{"compound": "reaction Si(CH3)2(CHCH2)* → Si(CH3)(CHCH2)* + CH3* on Al/Cu-terminated θ-CuAl2(101)", "method": "rev-vdW-DF2", "Si–C distance in the transition state, breaking bond [angstrom]": 2.69, "magnitude of the imaginary frequency at the transition state in the rigid-slab approximation [1/cm]": 124, "net atomic Bader charges summed over the adsorbate in the transition state [e]": -1.62, "ΔE_ZPE‡ for the forward reaction [eV]": -0.06}
{"compound": "reaction cyclo[CH(SiI)CHCHCHCH]* → (Cp)* + SiI* on Co/Si-terminated CoSi2(110)", "method": "rev-vdW-DF2", "Si–C distance in the transition state, breaking bond [angstrom]": 2.67, "magnitude of the imaginary frequency at the transition state in the rigid-slab approximation [1/cm]": 103, "net atomic Bader charges summed over the adsorbate in the transition state [e]": -0.49, "ΔE_ZPE‡ for the forward reaction [eV]": -0.05}